Simulation summary

amorphous In-Ga-Zn-O (In:Ga:Zn = 2:2:1), Ga atom (bonded to 4 O; 2.95 Å from the defect) at interstitial H (charge -1; as a hydroxyl; nearest metals Zn at 2.5 Å, Ga at 2.5 Å, In at 2.8 Å, Zn at 2.8 Å and In at 3.0 Å) | DFT-r2SCAN (remark: not checked against measurements; a learned potential made the glass; metals trap two of the electrons, and in HSE06 such forms are almost never as stable as charge +1; without the cell's charged background, about 0.2 eV higher per unit of positive charge; with the core hole its sign may differ) | initial-state Ga 1s binding-energy shift (relative to its element's mean in the defect-free film): -0.13 eV | initial-state Ga 1s binding-energy shift (relative to the same atom without the defect): 0.08 eV
InGaZnO$_{4}$ in a low-density amorphous state at 5.53 g/cm³, Ga atom (bonded to 4 O; 3.45 Å from the defect) at an O vacancy holding one H (charge +1; as H on metal; the missing O was bonded to 1 Ga and 2 Zn; nearest metals Ga at 1.7 Å, Zn at 1.8 Å, Zn at 2.4 Å, Zn at 3.3 Å and Zn at 3.4 Å) | DFT-r2SCAN (remark: not checked against measurements; a learned potential made the glass; without the cell's charged background, about 0.2 eV higher per unit of positive charge; with the core hole its sign may differ) | initial-state Ga 1s binding-energy shift (relative to its element's mean in the defect-free film): 0.23 eV | initial-state Ga 1s binding-energy shift (relative to the same atom without the defect): 0.14 eV
amorphous Ga$_{2}$O$_{3}$, Ga atom (bonded to 5 O; 3.68 Å from the defect) at an O vacancy (charge 0; the missing O was bonded to 4 Ga; nearest metals Ga at 1.4 Å, Ga at 2.0 Å, Ga at 2.1 Å, Ga at 2.2 Å and Ga at 3.4 Å) | DFT-r2SCAN (remark: not checked against measurements; a learned potential made the glass; with the core hole its sign may differ) | initial-state Ga 1s binding-energy shift (relative to its element's mean in the defect-free film): -0.13 eV | initial-state Ga 1s binding-energy shift (relative to the same atom without the defect): -0.23 eV
amorphous In-Ga-Zn-O (In:Ga:Zn = 1:3:2), Ga atom (neighbours O at 1.83, 1.89 and 1.92 Å; H at 1.60 Å; nearest metal Zn at 2.81 Å; 1.6 Å from the defect) at an O vacancy holding two H (charge 0; as two H on metals; the missing O was bonded to 1 Ga and 3 Zn; nearest metals Ga at 1.8 Å, Zn at 2.0 Å, Zn at 2.2 Å, Zn at 2.2 Å and Ga at 3.0 Å) | DFT-r2SCAN (remark: not checked against measurements; a learned potential made the glass; with the core hole its sign may differ) | initial-state Ga 1s binding-energy shift (relative to its element's mean in the defect-free film): 0.50 eV | initial-state Ga 1s binding-energy shift (relative to the same atom without the defect): 0.28 eV
amorphous In-Ga-Zn-O (In:Ga:Zn = 2:1:2), Ga atom (with a share of the trapped electrons; neighbours O at 1.88, 1.90 and 1.96 Å; nearest metal In at 2.73 Å; 1.24 Å from the defect) at an O vacancy (charge 0; the missing O was bonded to 1 In and 2 Ga; nearest metals Ga at 1.2 Å, In at 1.9 Å, Ga at 2.1 Å, Ga at 3.3 Å and Zn at 3.4 Å) | DFT-r2SCAN (remark: not checked against measurements; a learned potential made the glass; it may ionize in a larger cell; with the core hole its sign may differ) | initial-state Ga 1s binding-energy shift (relative to its element's mean in the defect-free film): -0.24 eV | initial-state Ga 1s binding-energy shift (relative to the same atom without the defect): 0.02 eV
amorphous In-Ga-Zn-O (In:Ga:Zn = 3:1:1), Ga atom (bonded to 4 O; 3.34 Å from the defect) at an O vacancy (charge 0; the missing O was bonded to 2 In and 2 Zn; nearest metals In at 1.7 Å, Zn at 2.1 Å, In at 2.2 Å, Zn at 2.6 Å and Ga at 3.2 Å) | DFT-r2SCAN (remark: not checked against measurements; a learned potential made the glass; with the core hole its sign may differ) | initial-state Ga 1s binding-energy shift (relative to its element's mean in the defect-free film): 0.09 eV | initial-state Ga 1s binding-energy shift (relative to the same atom without the defect): 0.09 eV